Calculated properties

Task: estimate the DFT (PBEsol) result for the (100) surface plane of SnPb2Se2Te (space group Immm, no. 71) (4.3 Å thick film).
Answer: ionisation energy 4.13 eV

Q: What does DFT (r2SCAN) give for the (11-20) surface of wurtzite InAs (space group P63mc) (6.4 Å film)?
A: The ionisation energy is 5.45 eV.
Experimentally, InAs (F-43m) has an ionisation energy of 5.42 eV.